Calculations on [Pb(H₃SiO₄)(OH)(H₂O)₂] in water (seesaw, singlet, ligand bound by 1 O, protonated at O ×3; ligand, in any protonation state: silicate) with B3LYP-D4/C-PCM with no outer waters yield a Pb–ligand bond length (O donor) of 2.298 Å, a bond length R(Pb–OH) of 2.289 Å, a shortest Pb–OH2 bond length of 2.671 Å and a longest Pb–water bond distance of 2.677 Å. Calculations on Al on Ti's site next to interstitial H in rutile TiO2 (space group P42/mnm) (charge -1, spin 1/2, about C1 symmetry, nucleus: O with 3 Ti at 1.88 to 2.04 Å, 2.04 Å from the atom with the most spin) with DD-PBE0 on HSE06 geometries yield a ¹⁷O A_iso of 4.95 MHz, an anisotropic part b of the ¹⁷O hyperfine interaction (A∥ = a_iso + 2b) of -2.30 MHz, an e²qQ/h for ¹⁷O of 1.24 MHz and a site spin magnetisation (Voronoi-cell integration) of 0.013 electrons. With r²SCAN on r²SCAN+rVV10 geometries, we obtain for a C atom (bonded to 2 H, O and C; one of 4 alike) of intact adsorbed Si(OEt)4 on clean TiN(100) slab (adsorbate coverage of 0.86 per nm²) a ground-state partial charge on C from Bader analysis of 0.55 e and an initial-state ΔBE(C 1s) range across like atoms (max − min) of 0.31 eV. With rev-vdW-DF2, we obtain for the reaction CH3CCHC(CH2)O* → CH2CCHC(CH2)O* + H* on Ni/Si-terminated NiSi(010) (axes b < a < c) (remark: this method missed its lab check) a forward activation barrier from the adsorbed reactant of 0.92 eV. With DD-PBE0 on HSE06 geometries, we obtain for O on C's site next to S on C's site in C (space group Fd-3m) (charge +1, spin 1/2, about Cs symmetry, nucleus: C with 4 C at 1.53 to 1.55 Å, 2.33 Å from the atom with the most spin, mean of 2 alike) an isotropic ¹³C hyperfine coupling constant of 43.2 MHz, a ¹³C anisotropic hyperfine parameter b (A∥ = a + 2b) of 4.69 MHz and a site spin magnetisation (Voronoi-cell integration) of 0.040 electrons. Calculations on ZrO₂:Ti (Pca2₁, Ti on 12.5% of cation sites) (Zr₂₈Ti₄O₆₄ SQS supercell, one configuration, matched to the polar phase's (111) plane at -2% biaxial strain, own lowest-energy orientation) with r2SCAN (remark: not checked against measurements) yield a shortest axis of the pseudocubic unit cell of 5.001 Å, a second-longest pseudocubic lattice parameter of 5.027 Å and a longest pseudocubic lattice constant of 5.232 Å. Calculations on anatase-phase TiO₂ in which 2 Y and 1 Mo replace Ti atoms in a cell of 16 formula units (lowest-energy configuration found, zero stress, space group P1, axes of the ideal anatase cell with a ≤ b) with r²SCAN+rVV10 (remark: this method missed its lab check; the cell is polar, so this may be a frozen ferroelectric's response) yield a soft-mode frequency ωs in the a direction of 251 cm^-1, a soft-mode frequency (E ∥ b) of 250 cm^-1, an ω_soft (E ∥ c) of 309 cm^-1, an a-axis soft-mode contribution normalized to the a-axis ionic dielectric constant of 0.20, a proportion of the ionic dielectric response along b arising from the soft phonon of 0.41 and a ratio of the soft-mode dielectric strength to the ionic permittivity along c of 0.12. With r2SCAN, we obtain for substitutional Cd on the Ga site at a pure-edge threading dislocation (b = a) in GaN (space group P6₃mc, #186) (Burgers vector 1/3⟨11-20⟩, line along [0001], glide plane (1-100), core structure: 5/7 ring, one defect per 10.4 Å of line) a dNN(Cd) at the dislocation core, q = 0 of 2.26 Å, a Löwdin atomic charge of Cd at the dislocation core (defect charge state 0) of 1.50 e, a distance of the lowest-energy site from the dislocation core centre, charge state 0 of 3.7 Å and an excess Voronoi volume, in the undecorated dislocation core, of the lowest-energy site for defect charge 0 of 14.3 %. Calculations on the F–vacancy complex (F_O–V_O) in hexagonal La₂O₃ (global-minimum configuration found for each charge state) with r2SCAN (remark: the spin is unsure; the supercell may bias an open shell's anisotropy; not checked against measurements) yield a strain derivative of the defect formation energy, dE_f/dε, for biaxial tension in the (001) plane, q = -3, EF at the VBM of -316 meV/%, a strain derivative of the defect formation energy for uniaxial stress along [100] (tensile strain positive), charge state -3, EF at the VBM, minimum over defect orientations of -72 meV/% and a maximum strain derivative of the defect formation energy over orientations, uniaxial tension along [100], charge state -3, Fermi level at the VBM of -45 meV/%. Calculations on the (7 7 -1) free surface of Rh (space group Fm-3m, #225) (unreconstructed (110) vicinal) with LDA on rescaled PBEsol geometries (remark: not checked against measurements) yield a WF of 5.03 eV. Calculations on an interstitial Co atom in GaAs (charge +1, spin 1, about Td symmetry, nucleus: As with 4 Ga at 2.47 to 2.49 Å and 1 Co at 2.83 Å, 2.83 Å from the atom with the most spin, mean of 6 alike) with r²SCAN on HSE06 geometries yield a ⁷⁵As nuclear quadrupole coupling constant of 34.2 MHz and a site spin magnetisation (Voronoi-cell integration) of 0.005 electrons. With r²SCAN-D4/SMD//B3LYP-D4, we obtain for the aqueous cleavage of the Ge-O bond of Ge(OH)3-OGe(OH)3 (a cluster model of GeO2) by HF2⁻ (6 further explicit waters, etchant at 1 mol/L, associative path) (remark: this method missed its lab check; in ωB97M-V/SMD it lies below a neighboring minimum, so is no barrier from that side; the vibrations don't confirm a saddle) a relative Gibbs energy of TS3 (Ge-O scission, 25 °C, separated reactants = 0) of 4.5 kJ/mol.